Computed values

* NbSi$_5$C$_3$Ge$_3$ (space group P3m1): LDA (VWN) D(E) averaged from about 0.4 eV below to about 0.4 eV above E$_F$ 0.307 states/eV per atom
* NbSeTe (space group P3m1), +2.25% biaxial strain in the (0001) plane, other dimensions held: LDA (remark: doubtful) D(E) averaged from about 0.4 eV below to about 0.4 eV above E$_F$ 0.765 states/eV per atom